Simulation summary

crystal & space group & functional & remark & result \\
\hline
Fr₂AgSbBr₂Cl₄ & I4/mmm & TM & - & hole effective mass (harmonic mean over directions) 0.339 m0 \\
Cd3Zn2SeS3Te & Cm & r²SCAN & - & hole effective mass (harmonic mean over directions) 0.548 m0; max. Γ phonon freq. (computed cell) 313.1 1/cm; mixing enthalpy with respect to Imm2 Cd₃Zn₂Se₄Te and Imm2 Cd₃Zn₂S₄Te 0.478 meV/atom \\
Ag2HgGeS2Se2 & Fmm2 & r²SCAN & doubtful: the gap is so narrow that the bands may be inverted & hole effective mass (harmonic mean over directions) 0.140 m0 \\
Ga₂AlP₂N & Imm2 & BEEF-vdW & - & hole effective mass (harmonic mean over directions) 0.473 m0 \\
LaBiO2Te & I4mm & r²SCAN & - & hole effective mass (harmonic mean over directions) 0.607 m0 \\
In₂Al₃P₅ & R3m & PBEsol & - & hole effective mass (harmonic mean over directions) 0.284 m0; modulus of rigidity (Hill average) 39.27 GPa; Hill Young's modulus EH 100.9 GPa; elastic tensor component C11 137.6 GPa; elastic tensor component C12 51.66 GPa \\
Al2GeSe & I-42d & PBEsol & - & hole effective mass (harmonic mean over directions) 0.522 m0; modulus of rigidity (Hill average) 30.83 GPa; Hill Young's modulus EH 79.00 GPa; elastic tensor component C11 85.74 GPa; elastic tensor component C12 48.76 GPa \\
LaBr2I & R-3m & r2SCAN+D3(BJ) & - & hole effective mass (harmonic mean over directions) 1.312 m0 \\